Calculated properties

Cd8SSe4Te3 (P3m1), +1% (0001) biaxial strain, out-of-plane dimension fixed
functional: DFT (PBE)
strain energy: 1.346 meV atom⁻¹
direction-averaged in-plane stress σip (positive for tension): 0.901 GPa

Ga3Sb2N (Cc)
functional: DFT (PBEsol)
average distance from the Sb site to its 4 nearest neighbors: 2.646 Å